NbRuCo (P63/mmc), (11-20) surface, 8.4 Å film by r²SCAN → nearest-neighbor distance averaged over all atoms 2.457 Å, slab thickness between the outermost nuclei 6.272 Å, closest atom–atom distance 2.362 Å
Y5S6 (C2/m), (010) surface, 11.5 Å film by r²SCAN → nearest-neighbor distance averaged over all atoms 2.703 Å, slab thickness between the outermost nuclei 9.998 Å, closest atom–atom distance 2.651 Å